r²SCAN+rVV10 gives TiRu3Al6 (No. 38) (remark: doubtful: it includes the strain energy of another functional's geometry) a formation energy of -0.6 eV per atom. PET-OMat-S (machine-learned potential) predicts that Mg2Ag3In3 (No. 187) (+2.4% biaxial strain in the (0001) plane) has an energy relative to the unstrained cell of 3.807 meV/atom and a mean in-plane stress, positive in tension of 1.262 GPa.